Calculated properties

## LaY2AlO6 (R3)
LDA results
remark: doubtful: it includes the strain energy of another functional's geometry
formation energy: -3.69 eV per atom

## NbMoO4 (I-4m2)
PBEsol results
formation energy: -2.25 eV per atom

## GaAl3P2As2 (Amm2)
PET-OMat-S (machine-learned potential) results
formation energy: -0.50 eV per atom

## Mo2SSe2Te (Cm), two-dimensional crystal, 1 layer thick
r2SCAN+D3(BJ) results
formation energy: -0.62 eV per atom

## SnSiGe2 (Pmc21)
r2SCAN results
formation energy: 0.07 eV per atom

## AuIn8 (I4/mmm)
r2SCAN+SOC results
remark: doubtful: it includes the strain energy of another functional's geometry
formation energy: -0.01 eV per atom

## Sc2RhGa3 (P63/mmc)
r2SCAN results
formation energy: -0.82 eV per atom

## Sc3Ni3Li2ZnAl3 (Imm2)
r2SCAN results
formation energy: -0.48 eV per atom

## LaYSbO2 (I4mm)
r2SCAN results
formation energy: -2.95 eV per atom

## Ga7FeN (I4mm)
SevenNet-0 (machine-learned potential) results
formation energy: 0.12 eV per atom

## Pd8CuIn2 (C2/m)
r2SCAN+SOC results
remark: doubtful: it includes the strain energy of another functional's geometry
formation energy: -0.33 eV per atom

## Ag3Pt2Cu3 (C2/m)
vdW-DF2 results
remark: doubtful: it includes the strain energy of another functional's geometry
formation energy: 0.14 eV per atom